A surface Ta atom (bonded to H and 10 Ta, and to C of the adsorbate; 0.1 Å above the adsorbate-free surface's top heavy atom) beside intact adsorbed SiMe3(NHSiMe3) on clean Ta(110) (adsorbed at an areal density of 0.81/nm²) was studied in r2SCAN on r2SCAN+rVV10 geometries, where its ground-state q_Bader(Ta) equals 0.03 e and its net Bader charge of the core-ionized tantalum atom, core-hole charge included equals -0.67 e.
Within r2SCAN on r2SCAN+rVV10 geometries, a Ta atom (bonded to 5 F, and to O of the surface) of intact adsorbed TaF5 on (2×2) phase of fcc-site O on Ir(111) at 1/4 ML coverage (adsorbed at an areal density of 0.98/nm²) (remark: a bond of the surface opens) is found to have a ground-state q_Bader(Ta) of 3.06 e, a net Bader charge of the core-ionized tantalum atom, core-hole charge included of 2.89 e and a gain in QTAIM electron population of the adsorbate due to the core hole (exaggerates the charge transfer) of 0.86.